Simulation summary

When BaPd2P4 (I4/mmm, tetragonal) is calculated with r2SCAN, the formation energy is -0.8 eV per atom.
When Mg2Sc3AlO8 (R-3m, rhombohedral) is calculated with LDA (remark: doubtful: it includes the strain energy of another functional's geometry), the formation energy is -3.6 eV per atom.
When Ba4BiTe2Br (I4/mmm) is calculated with r2SCAN+D4, the formation energy is -2.0 eV per atom.
We ran HSE06 on CaZn4O5 (I4/mmm) and found that its formation energy is -1.7 eV per atom.
We ran HSE06 on TiTa2V3N6 (P3m1, trigonal) (remark: doubtful: it includes the strain energy of another functional's geometry) and found that its formation energy is -1.3 eV per atom.
When In6P5Sb (P3m1) is calculated with PET-OMat-S (machine-learned potential), the formation energy is -0.2 eV per atom.
We ran r2SCAN on AgHg2InSe4 (I-42m) and found that its formation energy is -0.4 eV per atom.
When LaZrCo2Ge2 (P-3m1, trigonal) is calculated with RPA@r2SCAN, the formation energy is -0.6 eV per atom.
When ordered HfSb0.25As0.75Bi (I4mm, tetragonal) is calculated with PET-OMat-S (machine-learned potential), the formation energy is -0.1 eV per atom.
When SnPbCl4 (P-1) is calculated with LDA (remark: doubtful: it includes the strain energy of another functional's geometry), the formation energy is -1.2 eV per atom.
When NiAl2 (P-3m1, trigonal) is calculated with SevenNet-l3i5 (machine-learned potential), the formation energy is -0.3 eV per atom.
We ran SevenNet-l3i5 (machine-learned potential) on ordered W0.5Mo0.5Si (Imm2, orthorhombic) and found that its formation energy is -0.2 eV per atom.
When AgCd2InO4 (I-42m, tetragonal) is calculated with LDA, the formation energy is -1.2 eV per atom.
When NbW3S8 (C2/m) is calculated with rVV10, the formation energy is -0.8 eV per atom.
When Ba4BiTeSBr (I-4m2) is calculated with r2SCAN+SOC, the formation energy is -2.0 eV per atom.
When YPtAl (P-62m, hexagonal) is calculated with r2SCAN, the formation energy is -1.2 eV per atom.
We ran r2SCAN+SOC on CsTlCu2Br3Cl (P1, triclinic) and found that its formation energy is -1.0 eV per atom.
We ran r2SCAN+D3(BJ) on CsNaS (P-6m2, hexagonal) and found that its formation energy is -1.3 eV per atom.
When TaVN (P-3m1, trigonal) is calculated with PBEsol, the formation energy is -0.9 eV per atom.
When BaPdAgIn (R3m) is calculated with r2SCAN, the formation energy is -0.5 eV per atom.
When NaLiCdSnS3Se (P1) is calculated with WC (remark: doubtful: it includes the strain energy of another functional's geometry), the formation energy is -0.8 eV per atom.
We ran MACE-MPA-0 (machine-learned potential) on Pt2CuGa (P4/mmm) and found that its formation energy is -0.5 eV per atom.
When Ni2AgSn (Cmcm, orthorhombic) is calculated with r2SCAN-L (remark: doubtful: it includes the strain energy of another functional's geometry), the formation energy is 0.0 eV per atom.
When Sr2CdSn3 (Cm, monoclinic) is calculated with BEEF-vdW, the formation energy is -0.5 eV per atom.
When IrNiCu2 (Pmm2, orthorhombic) is calculated with LDA, the formation energy is 0.1 eV per atom.
When Ti2PtAg (P4/mmm, tetragonal) is calculated with MACE-MPA-0 (machine-learned potential), the formation energy is -0.4 eV per atom.
We ran r2SCAN on YVB4 (P6/mmm, hexagonal) and found that its formation energy is -0.7 eV per atom.
We ran PBEsol on Au2ZnSiS4 (I-4, tetragonal) and found that its formation energy is -0.4 eV per atom.
When Bi2Te2Se (R-3m) is measured, the formation enthalpy is -112 kJ/mol. When Bi2Te2Se (Immm) is calculated with MACE-MPA-0 (machine-learned potential), the formation energy is -0.2 eV per atom.
When TiMo3 (Immm) is calculated with PBEsol, the formation energy is -0.2 eV per atom.
Measurements on CaWO4 (I41/a) find a formation enthalpy of -387 kcal/mol (298 K). When calcium wolframate (P2/c, monoclinic) is calculated with GAM (remark: doubtful: it includes the strain energy of another functional's geometry), the formation energy is -2.2 eV per atom.
When ordered Mg0.2Zn0.8S0.8Se0.2 (R3m, rhombohedral) is calculated with PBEsol, the formation energy is -0.9 eV per atom.